First-principles data

monoclinic SnGeO₄ in P2₁/c / DFT (PBEsol) / volume 11 Å³/atom
monoclinic MoAg in P2₁/m, (010)-oriented surface, 10.2 Å film / r²SCAN+SOC / density of states within about 0.2 eV of the Fermi level 0.604 states/eV per atom
orthorhombic CoPd in Pmmn, (100)-oriented surface, 6.6 Å film / DFT (PBEsol) / density of states within about 0.2 eV of the Fermi level 1.124 states/eV per atom / spin polarisation near the Fermi level -69.53 % / largest spin moment on one atom 2.042 μB
monoclinic Mo₄Re in C2/m / MACE-MPA-0 (machine-learned potential) / energy of formation 0.0 eV/atom
trigonal Si₂CGe in P3m1, (112̄0)-oriented surface, 3.5 Å film / RPBE (remark: doubtful: it includes the strain energy of another functional's geometry) / surface energy 0.3 J/m2
tetragonal Sr₂SeS in P4/mmm, (110)-oriented surface, 9.3 Å film / r2SCAN meta-GGA / mean distance to the nearest neighbour 3.031 Å / distance between the film's outermost nuclei 6.330 Å / shortest distance between two atoms 2.958 Å
Pt3NiAl4 in R3, Li substituting for Ni, 1 in 4 / r2SCAN meta-GGA / density of states within about 0.4 eV of the Fermi level 0.142 states/eV per atom
BaYbPBr in R3m / DFT (PBE) / mean electron mass 0.48 m_e
triclinic Cd₈Se₇Te in P1, neutral V_{Cd} defect (site 7 of 8), 32-atom cell, from the pure elements / DFT (PBEsol) (remark: doubtful: it includes the strain energy of another functional's geometry) / defect formation energy 3.5 eV
rock-salt AgCl in Fm-3m, (110) surface, 9.6 Å film / PET-OMAD-S (machine-learned potential) / surface energy 0.4 J/m2
GaAlSe3 in R3c / PET-OMAD-S (machine-learned potential) / shear modulus (Hill average) 29.48 GPa / Young's modulus (Hill average) 78.29 GPa / elastic constant C11 127.2 GPa / elastic constant C12 59.15 GPa / elastic constant C13 46.07 GPa / elastic constant C33 125.8 GPa
rhombohedral Nb₂CO in R3̄m / MACE-MPA-0 (machine-learned potential) (remark: without LO-TO splitting) / top optical phonon 440 cm-1
cubic Ba₂RuTaO₆ in Fm3̄m / DFT (PBEsol) / density of states within about 0.4 eV of the Fermi level 0.316 states/eV per atom / spin polarisation near the Fermi level -51.98 % / largest spin moment on one atom 0.705 μB
tetragonal Na₄SSe in P4/mmm, (101)-oriented surface, 11.5 Å film / DFT (PBEsol) / ionization energy 4.0 eV
trigonal In₂GaAlN₄ in P3m1, (112̄0)-oriented surface, 8.4 Å film / DFT (PBE) / ionization energy 5.3 eV
rhombohedral GaS in R3̄m, two-dimensional structure, 2 layers / PBE+D3(BJ) / mean distance to the nearest neighbour 2.345 Å / height between the outermost atoms 12.33 Å / mean spacing of the layers 7.703 Å